DFT results

crystal  system  theory  remark  mean length of the stretching bonds [Å]
hydroxylated α-cristobalite SiO2(101) (single silanols, 4.9 OH/nm²)  band of the Si-O stretch of O bonded to Hf and Si (mixed with the umbrella of SiH3 bonded to O; antisymmetric Hf-O stretch of O bonded to Hf and Si; the lower in wavenumber of 2 such; one mode per cell) at the reacting site after the step Hf-O-H* + SiH3(NiPr2) → Hf-O-SiH3* + HNiPr2 (earlier: HfCl4 binds at O-H and loses Cl as HCl, then H2O replaces the grafted group's Cl with OH, releasing HCl (three times)), supercell cross-section 1.6 nm²  DFT (PBEsol)  the product may have lower forms  1.633